Calculated properties

We ran r2SCAN with HSE06 band edges on a V_Al center in ordered Sc0.5Al0.5N [No. 26] and found that its trap level E_t − E_v (+3/+1) is 0.95 eV, its trap depth E_c − E_t (+3/+1) is 3.27 eV, its trap level E_t − E_v (+1/0) is 1.42 eV, its trap depth E_c − E_t (+1/0) is 2.80 eV, its trap level E_t − E_v (-2/-3) is 1.98 eV and its trap depth E_c − E_t (-2/-3) is 2.25 eV.

When a La_Ca center in MgCaSrSbAs [No. 36] is calculated with HSE06, the trap level E_t − E_v (+1/0) is 1.54 eV and the trap depth E_c − E_t (+1/0) is 0.02 eV.

We ran HSE06 on a V_Cl center in Tm4O7BCl [No. 14] (remark: further charges may be stable; 4f levels left out) and found that its trap level E_t − E_v (+1/0) is 4.85 eV, its trap depth E_c − E_t (+1/0) is 1.68 eV, its trap level E_t − E_v (0/-1) is 5.55 eV and its trap depth E_c − E_t (0/-1) is 0.98 eV.

We ran HSE06 on a H_i center in Hf2CuLaN4 [No. 63] and found that its trap level E_t − E_v (+1/0) is 1.01 eV and its trap depth E_c − E_t (+1/0) is 0.00 eV.

When a Si_Ga center in Ga2Sr3O6 [No. 139] is calculated with HSE06, the trap level E_t − E_v (+1/0) is 2.83 eV and the trap depth E_c − E_t (+1/0) is 0.02 eV.

We ran r2SCAN+rVV10 with HSE06 band edges on a V_Te center in Rb2Te3 [No. 62] (4c position, (x, y, z) = (0.24, 0.25, 0.78)) (remark: further charges may be stable) and found that its trap level E_t − E_v (0/-2) is 0.97 eV and its trap depth E_c − E_t (0/-2) is 0.41 eV.

When a V_O center in AlY3O6 [No. 36] (site multiplicity 8, Wyckoff letter b, coordinates 0.16, 0.02, 0.27) is calculated with HSE06, the trap level E_t − E_v (+2/+1) is 3.43 eV, the trap depth E_c − E_t (+2/+1) is 2.65 eV, the trap level E_t − E_v (+1/0) is 4.34 eV, the trap depth E_c − E_t (+1/0) is 1.73 eV, the trap level E_t − E_v (0/-1) is 5.62 eV and the trap depth E_c − E_t (0/-1) is 0.46 eV.

When N on S's site in AgBiP2S6 [P-1] (site 2i at 0.32 0.3 0.03) is calculated with DD-RSH-CAM (remark: further charges may be stable), the trap level E_t − E_v (+1/-1) is 0.14 eV and the trap depth E_c − E_t (+1/-1) is 2.04 eV.

When a H_i center in ordered Hf0.5Zr0.5O2 [No. 7] (ordered arrangement of the alloy atoms) is calculated with HSE06, the trap level E_t − E_v (+1/-1) is 4.01 eV and the trap depth E_c − E_t (+1/-1) is 1.57 eV.

We ran r2SCAN with HSE06 band edges on a Ga_As center in 2H-GaAs and found that its trap level E_t − E_v (0/-1) is 0.15 eV, its trap depth E_c − E_t (0/-1) is 1.19 eV, its trap level E_t − E_v (-1/-2) is 0.72 eV and its trap depth E_c − E_t (-1/-2) is 0.63 eV.

When a V_Nb center in double perovskite NbTmBa2O6 is calculated with HSE06 (remark: 4f levels left out), the trap level E_t − E_v (+3/-1) is 1.62 eV, the trap depth E_c − E_t (+3/-1) is 2.88 eV, the trap level E_t − E_v (-1/-5) is 2.07 eV and the trap depth E_c − E_t (-1/-5) is 2.42 eV.

When a Te_Cd center in ordered CdTe0.75Se0.25 [No. 25] (1a position with (x, y, z) = (0, 0, 0)) is calculated with r2SCAN+rVV10 with HSE06 band edges (remark: further charges may be stable), the trap level E_t − E_v (+2/+1) is 0.13 eV, the trap depth E_c − E_t (+2/+1) is 1.26 eV, the trap level E_t − E_v (+1/0) is 0.52 eV, the trap depth E_c − E_t (+1/0) is 0.88 eV, the trap level E_t − E_v (0/-2) is 1.31 eV and the trap depth E_c − E_t (0/-2) is 0.08 eV.

We ran r2SCAN with HSE06 band edges on Ni-site Tm in Ni3S8Ta2 [Pbam] (at (x, y, z) = (0.15, 0.27, 0), Wyckoff 4g) (remark: further charges may be stable; 4f levels left out) and found that its trap level E_t − E_v (+1/0) is 1.07 eV and its trap depth E_c − E_t (+1/0) is 0.01 eV.

When an Er_Zn center in ZnMg2Se2S [No. 36] is calculated with r2SCAN with HSE06 band edges (remark: further charges may be stable; 4f levels left out), the trap level E_t − E_v (+1/0) is 3.31 eV and the trap depth E_c − E_t (+1/0) is 0.23 eV.

When a V_N center in cubic spinel Ge3N4 is calculated with DD-RSH-CAM, the trap level E_t − E_v (+3/+2) is 1.10 eV, the trap depth E_c − E_t (+3/+2) is 2.74 eV, the trap level E_t − E_v (+2/+1) is 1.23 eV, the trap depth E_c − E_t (+2/+1) is 2.61 eV, the trap level E_t − E_v (+1/0) is 3.10 eV and the trap depth E_c − E_t (+1/0) is 0.73 eV.

When a C_O center in AlZnON [No. 26] is calculated with HSE06, the trap level E_t − E_v (+1/0) is 0.64 eV, the trap depth E_c − E_t (+1/0) is 2.80 eV, the trap level E_t − E_v (0/-1) is 1.55 eV, the trap depth E_c − E_t (0/-1) is 1.89 eV, the trap level E_t − E_v (-1/-2) is 2.88 eV and the trap depth E_c − E_t (-1/-2) is 0.56 eV.

We ran DD-RSH-CAM on a V_S center in SrBaGeS4 [No. 11] (4f site at (0.5, 0.01, 0.25)) (remark: further charges may be stable; By its imaginary polar vibration the perfect crystal would distort at 0 K, and these numbers are for the undistorted form) and found that its trap level E_t − E_v (+2/0) is 1.84 eV and its trap depth E_c − E_t (+2/0) is 2.47 eV.

We ran DD-RSH-CAM on a V_O center in ScYO3 [No. 73] (at (0.12, 0.11, 0.16), Wyckoff 16f) (remark: further charges may be stable) and found that its trap level E_t − E_v (-1/-2) is 6.65 eV and its trap depth E_c − E_t (-1/-2) is 0.30 eV.

When a V_N center in WScN3 [No. 11] (Wyck. 2e, frac. coords [0.78, 0.25, 0.76]) is calculated with HSE06 (remark: further charges may be stable), the trap level E_t − E_v (+3/+2) is 1.70 eV, the trap depth E_c − E_t (+3/+2) is 0.89 eV, the trap level E_t − E_v (+2/+1) is 1.89 eV and the trap depth E_c − E_t (+2/+1) is 0.70 eV.

When a Li_Be center in α-BeI2 is calculated with HSE06 (remark: further charges may be stable), the trap level E_t − E_v (0/-1) is 0.62 eV and the trap depth E_c − E_t (0/-1) is 4.16 eV.

We ran r2SCAN+rVV10 with HSE06 band edges on Bi vacancy in skippenite (Bi2TeSe2) [R-3m] (remark: further charges may be stable) and found that its trap level E_t − E_v (+1/-3) is 0.39 eV and its trap depth E_c − E_t (+1/-3) is 0.80 eV.

When a Cl_O center in Ta3La2O8S2 [No. 58] (8h site at (0.06, 0.4, 0.26)) is calculated with HSE06 (remark: further charges may be stable), the trap level E_t − E_v (+1/0) is 1.20 eV and the trap depth E_c − E_t (+1/0) is 0.60 eV.

When an Er_Zr center in ordered Hf0.875Zr0.125O2 [No. 1] is calculated with HSE06 (remark: 4f levels left out), the trap level E_t − E_v (+1/-1) is 0.72 eV and the trap depth E_c − E_t (+1/-1) is 5.18 eV.

We ran HSE06 on a V_O center in Y2SrO4 [No. 63] (4c position, (x, y, z) = (0, 0.45, 0.25)) (remark: further charges may be stable) and found that its trap level E_t − E_v (+2/+1) is 2.94 eV, its trap depth E_c − E_t (+2/+1) is 1.76 eV, its trap level E_t − E_v (+1/0) is 4.44 eV and its trap depth E_c − E_t (+1/0) is 0.26 eV.

We ran r2SCAN with HSE06 band edges on a N_O center in high-temperature monoclinic BiPO4 (Wyck. 2e, frac. coords [0.76, 0.25, 0.32]) and found that its trap level E_t − E_v (+1/0) is 0.82 eV, its trap depth E_c − E_t (+1/0) is 4.47 eV, its trap level E_t − E_v (0/-1) is 1.68 eV and its trap depth E_c − E_t (0/-1) is 3.61 eV.

We ran r2SCAN with HSE06 band edges on an As_Si center in monoclinic La2SiO5 and found that its trap level E_t − E_v (+1/-1) is 3.47 eV, its trap depth E_c − E_t (+1/-1) is 2.77 eV, its trap level E_t − E_v (-1/-3) is 4.81 eV and its trap depth E_c − E_t (-1/-3) is 1.42 eV.

We ran DD-RSH-CAM on a V_O center in β-PtO2 [No. 58] (remark: further charges may be stable) and found that its trap level E_t − E_v (+1/0) is 0.25 eV and its trap depth E_c − E_t (+1/0) is 1.78 eV.

When a Cs_i center in CsOH·3H2O [No. 14] is calculated with DD-RSH-CAM, the trap level E_t − E_v (+1/0) is 9.41 eV and the trap depth E_c − E_t (+1/0) is 0.12 eV.

When Cl on O's site in Zn2BeO3 [Imm2] (site 2b at 0 0.5 0.3) is calculated with r2SCAN with HSE06 band edges, the trap level E_t − E_v (+1/0) is 3.52 eV and the trap depth E_c − E_t (+1/0) is 0.06 eV.

When a Ta_i center in h-BN [No. 194] is calculated with r2SCAN+rVV10 with HSE06 band edges, the trap level E_t − E_v (+2/+1) is 1.99 eV, the trap depth E_c − E_t (+2/+1) is 3.53 eV, the trap level E_t − E_v (+1/0) is 2.98 eV, the trap depth E_c − E_t (+1/0) is 2.54 eV, the trap level E_t − E_v (0/-1) is 4.54 eV and the trap depth E_c − E_t (0/-1) is 0.98 eV.

We ran HSE06 on an Al_Si center in Ba5Si2N6 [No. 19] (4a position with (x, y, z) = (0.19, 0.38, 0.15)) and found that its trap level E_t − E_v (0/-1) is 0.54 eV and its trap depth E_c − E_t (0/-1) is 1.94 eV.

When a V_O center in monoclinic Y2O3 (4i position, fractional coordinates 0.03, 0, 0.66) is calculated with HSE06 (remark: further charges may be stable), the trap level E_t − E_v (+2/+1) is 3.77 eV, the trap depth E_c − E_t (+2/+1) is 1.84 eV, the trap level E_t − E_v (+1/0) is 4.30 eV, the trap depth E_c − E_t (+1/0) is 1.30 eV, the trap level E_t − E_v (0/-1) is 5.19 eV and the trap depth E_c − E_t (0/-1) is 0.42 eV.